r2SCAN0 predicts that GaPO₂S₂ (P1) has a theoretical widest gap in the density of states around EF of 5.411 eV and a theoretical highest occupied to lowest unoccupied eigenvalue gap of 5.411 eV.

DD-PBE0 gives ringwoodite (Mg₂SiO₄) a theoretical widest gap in the density of states around EF of 8.756 eV and a theoretical highest occupied to lowest unoccupied eigenvalue gap of 8.756 eV. As measured, Mg2SiO4 (forsterite, Pnma) has a band gap of 8.7 eV (300 K, normal-incidence specular reflectance).

DFT-HSE06 gives Bi substituting for Y (Bi_Y) in ZnYCsTe₃ (Cmcm) (1 out of 6) a theoretical widest gap in the density of states around EF of 2.213 eV and a theoretical highest occupied to lowest unoccupied eigenvalue gap of 2.213 eV.

DFT-HSE06 gives Pt substituting for Ag (Pt_Ag) in AlZn₂AgTe₄ (I-42m) (1 out of 4) a theoretical widest gap in the density of states around EF of 1.294 eV and a theoretical highest occupied to lowest unoccupied eigenvalue gap of 0.000 eV.

DFT-HSE06 predicts that ScSbO4 (P21/c) has a theoretical widest gap in the density of states around EF of 4.178 eV and a theoretical highest occupied to lowest unoccupied eigenvalue gap of 4.178 eV.

B1WC predicts that ZnHg₂STe₂ (Cm) has a theoretical widest gap in the density of states around EF of 0.546 eV and a theoretical highest occupied to lowest unoccupied eigenvalue gap of 0.546 eV.

r2SCAN+rVV10 predicts that Cu substituting for Cd in Mg2Cd2Se3Te (C2) (25% Cu) has a theoretical widest gap in the density of states around EF of 1.724 eV and a theoretical highest occupied to lowest unoccupied eigenvalue gap of 0.000 eV.

HISS gives stibnite Sb₂S₃ (Pnma) a theoretical widest gap in the density of states around EF of 2.053 eV and a theoretical highest occupied to lowest unoccupied eigenvalue gap of 2.053 eV. As measured, it has a band gap of 1.7 eV (antimonite).

r2SCAN-L gives In₃ZnAsSe₄ (P1) a theoretical widest gap in the density of states around EF of 1.111 eV and a theoretical highest occupied to lowest unoccupied eigenvalue gap of 1.111 eV.

DFT-HSE06 predicts that Zn substituting for Cd (Zn_Cd) in Cd₄BeTe₅ (I-4) (1 out of 12) has a theoretical widest gap in the density of states around EF of 1.957 eV and a theoretical highest occupied to lowest unoccupied eigenvalue gap of 1.957 eV.

DFT-HSE06 gives P substituting for S (site 3 of 3) in Y3CuGeS7 (P63) (1 in 14) a theoretical widest gap in the density of states around EF of 1.410 eV, a theoretical highest occupied to lowest unoccupied eigenvalue gap of 0.784 eV, a total magnetization of the cell of 1 μ_B and a maximum local spin moment of 0.295 μ_B. As measured, undoped Y3CuGeS7 (hexagonal, P63) has a band gap of 2.12 eV (approximate).

DFT (LDA) predicts that P substituting for Se (P_Se) (next to 2 Cd and 2 Zn) in ordered Cd₀.₃₇₅Zn₀.₆₂₅S₀.₆₂₅Se₀.₃₇₅ (Cm) (1 out of 6) has a theoretical widest gap in the density of states around EF of 0.906 eV and a theoretical highest occupied to lowest unoccupied eigenvalue gap of 0.000 eV.